Computed values

Formula  Symmetry  System  Functional  Remark  Result
YZr2N3  No. 139  (001) surface plane, t_film = 13.9 Å  r2SCAN  -  density of electronic states g(E) within roughly 0.2 eV on either side of the Fermi level 0.255 states/eV per atom
Mn2FeGa  -  film, in (110) orientation,, around 8 angstroms thick, outermost gallium swapped out for aluminum  PBEsol  doubtful: the cells may be in different spin or electronic states, so their differences needn't come from the stated change  work function φ 4.97 eV